First-principles data

Within SCAN, zinc-blende SiGe (space group F-43m, No. 216) (+3.6% biaxial strain in (110), no Poisson relaxation) is found to have a strain energy of 34.27 meV atom⁻¹ and an average in-plane normal stress (+ tensile, − compressive) of 6.659 GPa.
GaB2N2P (space group Cm, No. 8) (under 5 GPa) was studied in rev-vdW-DF2, where its theoretical electronic band gap equals 1.05 eV.
Within DFT-PBEsol, 2H-CuAlO2 (space group P63/mmc) (-2% biaxial strain in the (0001) plane) (remark: doubtful) is found to have a lattice strain Δd/d0 of the (0001) planes of 0.693 %.
A sheet of TaZrMoS6 was studied in DFT-PBEsol (remark: doubtful), where its workfunction equals 5.48 eV.
Within GLLB-SC, In2GaP3 (space group Imm2) is found to have a theoretical electronic band gap of 1.78 eV.
Within PET-OMat-S (machine-learned potential), Zr3Ge3N8 (space group R3, No. 146) is found to have an atomic volume of 13.3 Å³ per atom.
Mn4CuLiS8 (space group F-43m, No. 216) was studied in DFT-r2SCAN (remark: doubtful: it includes the strain energy of another functional's geometry), where its formation energy per atom equals -0.89 eV atom⁻¹.
Within GFN1-xTB (tight binding), Ag3CuI4 (space group R-3m) is found to have a theoretical Eg (direct) of 1.625 eV.
GaIn3P3As (space group Pmm2, No. 25) was studied in DFT-PBEsol, where its cell parameter a equals 4.104 angstrom, its lattice constant b equals 8.240 angstrom, its lattice parameter c equals 5.810 angstrom, its mass per unit volume equals 4.918 g/cc, its mean nearest-neighbour distance equals 2.472 angstrom and its distance from indium to the closest atom in its first coordination shell equals 2.537 angstrom.
Within DFT-PBE, gamma-CuI (space group F-43m) is found to have a bulk modulus B0 of 38 GPa. Experiment gives it a bulk modulus of 35.5 GPa.
Mo5W3N8 (space group C2/m, No. 12) was studied in PET-OMat-S (machine-learned potential), where its atomic volume equals 10.1 Å³ per atom.
TiW (space group Pm-3m) (+1% biaxial strain in the (001) plane, other dimensions held) was studied in PET-OMAD-S (machine-learned potential) (remark: without LO-TO splitting), where its top zone-centre optical mode equals 255 cm⁻¹.
Within LDA (VWN), Fe5Pd (space group P-6m2, No. 187) is found to have a N(E) within ~0.2 eV of EF of 1.482 states/eV per atom, a spin polarization near the Fermi level of 19.08 % and a largest local spin magnetic moment μ_spin of 1.865 Bohr magnetons.
ZrWAs2O2 (space group Cm) (on the lattice of ZrWP2O2) was studied in DFT-r2SCAN, where its N(E) within ~0.4 eV of EF equals 0.346 states/eV per atom.
GaInP2 (space group P3m1, No. 156) (+4.5% biaxial strain in (0001), no Poisson relaxation) was studied in GFN1-xTB (tight binding), where its frequency of the lowest Γ-point optical mode (negative values denote imaginary frequencies) equals 45.60 cm⁻¹.
Within DFT-PBEsol, SnSi2O6 (space group C222) is found to have a formation energy per atom of -2.14 eV atom⁻¹.